Computed values

bare RuAl(110), C atom (bonded to 3 H and S) of intact adsorbed MeSH, coverage 1.00 per nm² / PBEsol ΔSCF on r2SCAN+rVV10 geometries (remark: not checked against measurements; at best metastable, as a reacted form is lower) / core-level C 1s binding-energy shift (relative to C bonded to 3 H and S in gaseous MeSH, after adding the adsorbate-free surface's work function): -1.83 eV
a-GeO2, reaction Ge-O + HF → Ge-F + H-O of one molecule with one Ge-O bond, attack at the Ge of one GeO4 unit, 1.77 Å bond picked for low final-state energy, leaving O shared by 2 Ge with a bridging angle of 114° / rev-vdW-DF2 on r2SCAN+rVV10 geometries (remark: not checked against measurements; a learned potential made the glass) / energy of the molecule beside the bond before it reacts (relative to the free gas and the empty glass): -0.34 eV
P_Al at the Σ3 (112)[1-10] STGB in CsCl-type IrAl, solute on the roomiest Al site, 0.88 nm² of boundary per solute atom / DFT-r2SCAN (remark: not checked against measurements) / segregation energy from a substitutional site in bulk IrAl (negative if bound): -0.49 eV
α-Al2O3, chlorine–nitrogen defect pair (ClO–NO), q = +2 / DFT-r2SCAN / Bader charge of Al (one atom 1.9 Å from the defect's centre): 2.47 e / Bader charge of Al (one atom 2.3 Å from the defect's centre): 2.50 e / Bader charge of Al (one atom 2.4 Å from the defect's centre): 2.50 e / Bader charge of O (one atom 2.4 Å from the defect's centre): -1.65 e / Bader charge of O (mean over 3 atoms 2.5 Å from the defect's centre): -1.66 e / Bader charge of Al (one atom 2.6 Å from the defect's centre): 2.50 e
amorphous SiO2 with 4.1 OH per nm², carrying the product of O-H* + RuCpEt(CO)2 → O-Ru(C5H5)(CO)2* + C2H6, reaction Ru(C5H5)(CO)2* + H2 → RuH(C5H5)(CO)2* + H* (with that H on an atom that held the fragment, and then RuC7H6O2 leaves to the gas), in-plane cell area 1.45 nm², pressure of the gas 10 Pa / transition-state theory on r2SCAN+rVV10 (remark: not checked against measurements; an upper limit; one patch of a glass that a learned potential made; the precursor's own reaction is doubtful; the slab has a lower form) / log10 of the net rate per site in s⁻¹, ignoring competing reactions (150 °C): -9.7 / log10 of the net rate per site in s⁻¹, ignoring competing reactions (250 °C): -7.1 / log10 of the net rate per site in s⁻¹, ignoring competing reactions (350 °C): -5.4 / log10 of the net rate per site in s⁻¹, ignoring competing reactions (450 °C): -4.1
reaction IrCp(CO)2(g) + 23/2 O3(g) → Ir(s) + 5 CO2(g) + 2 CO(g) + H2(g) + 23/2 O2(g) + 3/2 H2O(g) / ωB97M(2) with measured sublimation enthalpies (remark: the same calculation in ωB97M-V missed its lab check) / reaction enthalpy at 298 K: -44.88 eV
dissociation of adsorbed RhH(PF3)3 into adsorbed Rh(PF3)3 and H on Rh(111) / harmonic transition-state theory on r2SCAN+rVV10//rev-vdW-DF2 (remark: the same calculation in rev-vdW-DF2 missed its lab check on barriers; a bond is so stretched that an adsorbate may be little more than its pieces; the slab's lower magnetic state isn't used) / log10 of the backward rate constant in s⁻¹ (300 °C, per site at unit coverages): 8.6
gaseous benzotriazole, C atom (bonded to N and 2 C; C-N 1.38 Å, C-C 1.40 to 1.41 Å), gas phase, single molecule / RPBE ΔSCF on r2SCAN+rVV10 geometries / core-level C 1s binding energy (from the vacuum level, calibrated to one measured line): 291.04 eV / core-level C 1s binding-energy shift (relative to C bonded to 4 H in gaseous CH4): 0.20 eV
the reaction Ti(cyclo[CCHCHCHCH])(N(CH3)2)3* → Ti(N(CH3)2)3* + cyclo[CCHCHCHCH]* on Si-terminated C54-TiSi2(111) / r2SCAN+rVV10//rev-vdW-DF2 (remark: the same calculation in rev-vdW-DF2 missed its lab check; the surface itself rearranges; DFT didn't follow the whole path) / activation barrier from the adsorbed reactant: 0.87 eV
beta-Si3N4 in P63/m, As on Si's site, charge -3, atom: As with 2 N at 1.94 to 1.95 Å and 1 Si at 2.39 Å, part of the defect / HSE06 ΔSCF on r2SCAN geometries (remark: such values missed their lab check) / core-level As 3d binding-energy shift (relative to As on Si's site at charge +1): -6.04 eV
reaction Al(N(CH3)3)* → Al* + N(CH3)3* on Al-terminated γ-TiAl(110) / rev-vdW-DF2 / Al-N distance in the transition state (breaking bond): 3.06 Å / magnitude of the transition state's imaginary frequency (rigid slab): 56 cm-1 / net Bader charge on the adsorbate in the transition state: -0.12 e / zero-point correction to the forward barrier: -0.06 eV
thermal ALD cycle MoCl4 → purge → Si2H6 → purge for MoSi2 on Si-terminated MoSi2(112) of the tetragonal phase, doses: 10 Pa for 2 s then 100 Pa for 10 s, with 5 s purges / a mean-field microkinetic model on r2SCAN+rVV10//rev-vdW-DF2 (worse than guessing on published processes) (remark: this model missed its lab check; some by-products' volatility is assumed; saturation is unsure, as dense layers rebuild the surface; no growth of MoSi2; that may be false, as this functional puts deposition too far uphill; not yet steady) / net Mo growth per cycle (100 °C): 0.0060 atoms/nm² / net Si growth per cycle (100 °C): 0.00 atoms/nm²
In-Ga-Zn oxide (amorphous, 1:1:2 metal atomic ratio), O atom (bonded to 2 In and 2 Zn; 3.87 Å from the defect) at an O vacancy holding one H (charge +1; as H on metal; the missing O was bonded to 3 In and 1 Zn; nearest metals Zn at 1.9 Å, In at 2.2 Å, In at 2.3 Å, In at 2.7 Å and Zn at 3.6 Å) / LAK on r2SCAN geometries (remark: such values missed their lab check; a learned potential made the glass; includes a lasting rearrangement of the glass) / quadrupole coupling C_Q of ¹⁷O: 1.74 MHz
diamond cubic Si in Fd-3m, Pd on Si's site, charge +1, spin 1/2, about C3v symmetry, nucleus: Si with 4 Si at 2.34 to 2.37 Å, 6.1 Å from the atom with the most spin, mean of 3 alike / DD-PBE0 on HSE06 geometries / net spin on the atom (in its Voronoi cell): 0.032 electrons
H_i near the a-HfO2/a-InGa3Zn2O8 interface, distance to interface 1 = 1.4 Å, in a-InGa3Zn2O8, CN(O) = 1 at q = +1, CN(In) = 1 and CN(Zn) = 1 at q = -1 / DFT-HSE06 (remark: one site in one model; includes a wider rearrangement of the stack; this method missed its lab check) / effective correlation energy U (charge 0): -4.35 eV
monoclinic HfO2 in P2_1/c, monoclinic, sulfur-for-oxygen substitution (SO), O site, CN = 3 (Hf), d_avg = 2.08 Å, M = 0 μB (q = +2), 1 μB (q = +1) / DFT-HSE06 (remark: it has rearranged away from the named sites; one charge is never the lowest (negative U); such energies were too low in their lab check) / vertical emission energy if radiative (electron capture at charge +2): 0.93 eV / vertical photoionization energy (electron release from charge +1): 5.56 eV
InGaZnO4 in P2/m, monoclinic, zinc vacancy (VZn), cation-ordered structure, total magnetic moment 1 μB for q = +1 and 0 μB for q = 0 / DFT-HSE06 (remark: one charge is never the lowest (negative U); such values missed their lab check) / relaxation energy (charge +1, from the geometry of charge 0): 1.26 eV / Huang Rhys factor (charge +1, from the geometry of charge 0): 36 / effective phonon energy (charge +1, along the +1/0 configuration coordinate): 31 meV / relaxation energy (charge 0, from the geometry of charge +1): 1.57 eV / Huang Rhys factor (charge 0, from the geometry of charge +1): 42 / effective phonon energy (charge 0, along the +1/0 configuration coordinate): 34 meV
gas-phase dissociative electron attachment e⁻ + Zr(MeCp)Me(OMe) → ZrMe(OMe)⁻ + MeCp / ωB97M-V//ωB97X-D3(BJ) (remark: not checked against measurements) / thermochemical threshold energy at 0 K: 3.99 eV
gas-phase dissociative ionization e⁻ + SnEtCl2 → SnEtCl + Cl⁺ + 2 e⁻ / r2SCAN-D4//ωB97X-D3(BJ) (remark: not checked against measurements) / thermochemical threshold energy at 0 K: 15.87 eV
rock-salt MgO, magnesium divacancy (VMg–VMg), charge -2, spin 1, about D2h symmetry, nucleus: O with 6 Mg at 2.09 to 2.16 Å, 2.68 Å from the atom with the most spin, mean of 2 alike / r2SCAN on HSE06 geometries (remark: in a test radical the isotropic part was over 25% off the all-electron value) / isotropic ¹⁷O hyperfine coupling a: -11.7 MHz / axial ¹⁷O hyperfine coupling b (A∥ = a + 2b): -9.86 MHz
Zn and Ta co-doped wurtzite GaN (16.7% and 8.33% of cation sites, respectively), unstressed, disorder represented by a single Ga36Zn8Ta4N48 quasirandom cell / DFT-HSE06 (remark: not checked against measurements) / lattice constant a: 3.225 Å / lattice constant c: 5.211 Å
clean (0001) surface of ruthenium, (1-ethyl-1,4-cyclohexadiene)(ethylbenzene)ruthenium adsorbed on a full inhibitor layer of bis(dimethylamino)dimethylsilane (bound by SiMe2(NMe2)2 → SiC6H17N2* + ½ H2; 1.9 per nm²), less one molecule per cell,, 1.57 nm² supercell / optB88-vdW//r2SCAN+rVV10 (remark: not checked against measurements) / molecular adsorption energy (negative if bound): -1.29 eV
gas-phase dissociative electron attachment e⁻ + SiF(OEt) → SiF⁻ + OEt / ωB97M-V//ωB97X-D3(BJ) (remark: not checked against measurements; a structure keeps a stray imaginary mode) / thermochemical threshold energy at 0 K: 4.23 eV
the gas-phase dissociative ionization e⁻ + C2F3Br → CFBr⁺ + CF2 + 2 e⁻, parent molecule: bromotrifluoroethylene / CCSD(T)//ωB97X-D3(BJ) / thermochemical threshold energy at 0 K: 13.37 eV